rev-vdW-DF2 predicts that CH₂CCHC/Co(0001) has a shortest bond from adsorbate C to surface Co of 1.85 Å, a longest C-C bond length within the adsorbate of 1.44 Å and a C-H bond length within the adsorbate of 1.10 Å.